Relaxed structures from a DFT study of Zn at the Σ9 (114)[1-10] symmetric tilt grain boundary in fcc Cu

They can include metastable forms and reference structures, such as a clean host or a free molecule. Learned potentials proposed many of the starting structures, and made any amorphous part.

A bicrystal and its third vector (Cu215Zn), relaxed in r2SCAN:
216
Lattice="10.1135 0 0.0001 5.0567 10.727 -0.0009 0.0001 -0.0019 22.9196" pbc="T T T"
Cu 5.692 7.978 0.037
Cu 8.22 7.978 0.037
Cu 10.749 7.978 0.037
Cu 13.277 7.978 0.037
Cu 3.163 4.63 0.599
Cu 5.692 4.629 0.599
Cu 8.22 4.629 0.599
Cu 10.748 4.63 0.599
Cu 0.635 0.575 1.014
Cu 3.164 0.575 1.014
Cu 5.692 0.575 1.015
Cu 8.22 0.575 1.015
Cu 4.428 6.589 1.576
Cu 6.956 6.589 1.576
Cu 9.484 6.589 1.576
Cu 12.013 6.589 1.576
Cu 4.428 9.205 2.002
Cu 6.956 9.205 2.002
Cu 9.484 9.205 2.003
Cu 12.013 9.205 2.003
Cu 3.164 2.738 2.141
Cu 5.692 2.738 2.142
Cu 8.221 2.738 2.142
Cu 10.749 2.738 2.141
Cu 3.164 5.025 3.017
Cu 5.693 5.025 3.017
Cu 8.22 5.025 3.017
Cu 10.749 5.025 3.017
Cu 1.9 0.828 3.15
Cu 4.428 0.828 3.151
Cu 6.957 0.828 3.152
Cu 9.485 0.828 3.151
Cu 5.693 7.46 3.561
Cu 8.22 7.46 3.562
Cu 10.748 7.46 3.561
Cu 13.278 7.46 3.561
Cu 1.9 3.254 4.213
Cu 4.428 3.255 4.214
Cu 6.957 3.256 4.215
Cu 9.485 3.255 4.214
Cu 5.693 9.755 4.288
Cu 8.22 9.755 4.288
Cu 10.749 9.756 4.289
Cu 13.278 9.756 4.289
Cu 4.43 5.731 5.027
Cu 6.956 5.731 5.029
Cu 9.483 5.73 5.027
Cu 12.013 5.73 5.028
Cu 3.164 1.404 5.23
Cu 5.693 1.405 5.232
Cu 8.221 1.405 5.232
Cu 10.749 1.404 5.231
Cu 4.431 8.043 5.725
Cu 6.957 8.042 5.726
Cu 9.483 8.043 5.725
Cu 12.013 8.044 5.723
Cu 3.164 3.954 6.227
Cu 5.692 3.956 6.229
Cu 8.221 3.956 6.229
Cu 10.749 3.954 6.227
Cu 6.957 10.353 6.427
Cu 9.484 10.355 6.426
Cu 12.013 10.356 6.428
Cu 14.543 10.355 6.426
Cu 1.9 2.101 7.245
Cu 4.428 2.103 7.246
Cu 6.957 2.107 7.247
Cu 9.485 2.104 7.246
Cu 3.17 6.328 7.158
Cu 5.694 6.33 7.168
Cu 8.219 6.33 7.168
Cu 10.743 6.328 7.158
Cu 5.695 8.623 7.893
Cu 8.219 8.623 7.893
Cu 10.743 8.631 7.885
Cu 13.285 8.631 7.885
Cu 4.429 4.529 8.312
Cu 6.957 4.532 8.313
Cu 9.484 4.529 8.312
Cu 12.013 4.518 8.308
Cu 0.636 0.329 8.44
Cu 3.164 0.329 8.44
Cu 5.692 0.334 8.44
Cu 8.221 0.334 8.44
Cu 3.165 2.612 9.321
Cu 5.693 2.618 9.322
Cu 8.22 2.618 9.322
Cu 10.748 2.612 9.321
Cu 4.445 6.878 9.462
Cu 6.957 6.879 9.461
Cu 9.469 6.878 9.462
Zn 12.014 6.882 9.461
Cu 6.957 9.491 9.881
Cu 9.484 9.493 9.881
Cu 12.014 9.503 9.885
Cu 14.543 9.493 9.881
Cu 3.17 4.765 10.459
Cu 5.695 4.778 10.453
Cu 8.22 4.778 10.453
Cu 10.745 4.765 10.459
Cu 0.637 0.721 10.861
Cu 3.163 0.721 10.861
Cu 5.691 0.723 10.861
Cu 8.223 0.723 10.861
Cu 5.694 8.114 11.431
Cu 8.22 8.114 11.431
Cu 10.745 8.124 11.443
Cu 13.282 8.124 11.442
Cu 1.9 2.735 11.503
Cu 4.429 2.734 11.504
Cu 6.957 2.736 11.502
Cu 9.485 2.734 11.504
Cu 4.43 6.096 12.061
Cu 6.957 6.095 12.06
Cu 9.485 6.096 12.06
Cu 12.014 6.094 12.067
Cu 6.957 10.149 12.48
Cu 9.484 10.151 12.482
Cu 12.013 10.154 12.483
Cu 14.543 10.151 12.482
Cu 3.164 4.131 13.038
Cu 5.693 4.133 13.036
Cu 8.221 4.133 13.036
Cu 10.749 4.131 13.038
Cu 3.164 1.516 13.469
Cu 5.693 1.517 13.469
Cu 8.221 1.517 13.469
Cu 10.75 1.516 13.469
Cu 4.431 7.984 13.61
Cu 6.957 7.984 13.608
Cu 9.483 7.984 13.61
Cu 12.013 7.986 13.613
Cu 4.428 5.696 14.479
Cu 6.956 5.696 14.478
Cu 9.485 5.696 14.479
Cu 12.013 5.695 14.482
Cu 5.693 9.894 14.616
Cu 8.22 9.894 14.616
Cu 10.748 9.895 14.617
Cu 13.278 9.895 14.617
Cu 1.9 3.261 15.026
Cu 4.429 3.261 15.025
Cu 6.957 3.261 15.024
Cu 9.485 3.261 15.025
Cu 5.693 7.464 15.68
Cu 8.22 7.464 15.68
Cu 10.748 7.464 15.681
Cu 13.278 7.464 15.681
Cu 1.9 0.966 15.754
Cu 4.428 0.967 15.755
Cu 6.956 0.967 15.754
Cu 9.485 0.967 15.755
Cu 3.165 4.988 16.492
Cu 5.693 4.988 16.491
Cu 8.22 4.989 16.491
Cu 10.748 4.988 16.492
Cu 4.429 9.316 16.694
Cu 6.956 9.316 16.694
Cu 9.484 9.317 16.694
Cu 12.013 9.316 16.694
Cu 3.164 2.677 17.192
Cu 5.692 2.677 17.191
Cu 8.221 2.677 17.191
Cu 10.749 2.677 17.192
Cu 4.429 6.762 17.692
Cu 6.956 6.763 17.692
Cu 9.484 6.763 17.693
Cu 12.013 6.763 17.692
Cu 0.636 0.365 17.892
Cu 3.164 0.366 17.892
Cu 5.692 0.366 17.891
Cu 8.22 0.365 17.891
Cu 4.429 4.388 18.63
Cu 6.956 4.388 18.63
Cu 9.484 4.388 18.63
Cu 12.013 4.388 18.631
Cu 5.692 8.615 18.706
Cu 8.22 8.615 18.706
Cu 10.749 8.615 18.706
Cu 13.277 8.615 18.706
Cu 1.899 2.094 19.358
Cu 4.428 2.093 19.358
Cu 6.956 2.094 19.358
Cu 9.485 2.093 19.358
Cu 3.164 6.186 19.771
Cu 5.693 6.187 19.771
Cu 8.22 6.187 19.771
Cu 10.749 6.187 19.771
Cu 6.956 10.385 19.903
Cu 9.485 10.385 19.903
Cu 12.013 10.385 19.903
Cu 14.541 10.385 19.903
Cu 4.428 8.098 20.779
Cu 6.956 8.098 20.779
Cu 9.484 8.098 20.779
Cu 12.013 8.098 20.779
Cu 3.164 3.837 20.918
Cu 5.692 3.837 20.918
Cu 8.22 3.837 20.918
Cu 10.749 3.837 20.918
Cu 0.635 1.222 21.343
Cu 3.164 1.222 21.343
Cu 5.692 1.222 21.344
Cu 8.22 1.222 21.344
Cu 4.428 5.935 21.906
Cu 6.956 5.935 21.907
Cu 9.484 5.935 21.906
Cu 12.013 5.935 21.907
Cu 6.956 9.99 22.321
Cu 9.485 9.99 22.321
Cu 12.013 9.989 22.321
Cu 14.541 9.99 22.321
Cu 1.9 2.61 22.882
Cu 4.428 2.61 22.883
Cu 6.956 2.61 22.883
Cu 9.485 2.61 22.882

A bicrystal and its third vector (Cu53Zn), relaxed in r2SCAN:
54
Lattice="2.5284 0 0 0 10.727 -0.0018 0 -0.0039 22.9815" pbc="T T T"
Cu 0.634 7.98 0.027
Cu 0.634 4.632 0.595
Cu 0.634 0.574 1.017
Cu 1.898 6.592 1.569
Cu 1.898 9.203 1.999
Cu 0.634 2.743 2.143
Cu 0.634 5.03 3.016
Cu 1.898 0.833 3.153
Cu 0.634 7.463 3.557
Cu 1.898 3.259 4.216
Cu 0.634 9.76 4.286
Cu 1.898 5.729 5.029
Cu 0.634 1.41 5.238
Cu 1.898 8.046 5.719
Cu 0.634 3.954 6.237
Cu 1.898 10.358 6.43
Cu 0.634 6.325 7.163
Cu 1.898 2.102 7.261
Cu 0.634 8.635 7.885
Cu 1.898 4.512 8.331
Cu 0.634 0.328 8.453
Cu 0.634 2.6 9.349
Zn 1.898 6.886 9.497
Cu 1.898 9.497 9.904
Cu 0.634 4.748 10.5
Cu 0.634 0.707 10.888
Cu 1.898 2.716 11.542
Cu 0.634 8.151 11.505
Cu 1.899 6.102 12.105
Cu 1.898 10.169 12.536
Cu 0.634 4.129 13.073
Cu 0.634 1.523 13.518
Cu 1.898 7.988 13.668
Cu 1.898 5.693 14.52
Cu 0.634 9.899 14.667
Cu 1.898 3.264 15.069
Cu 0.634 7.458 15.734
Cu 1.898 0.971 15.803
Cu 0.634 4.989 16.538
Cu 1.898 9.316 16.742
Cu 0.634 2.679 17.241
Cu 1.898 6.76 17.749
Cu 0.634 0.366 17.942
Cu 1.898 4.387 18.685
Cu 0.634 8.616 18.758
Cu 1.898 2.093 19.412
Cu 0.634 6.186 19.828
Cu 1.899 10.386 19.956
Cu 1.898 8.099 20.832
Cu 0.634 3.833 20.978
Cu 0.634 1.222 21.4
Cu 1.898 5.932 21.962
Cu 1.899 9.991 22.378
Cu 1.898 2.604 22.948
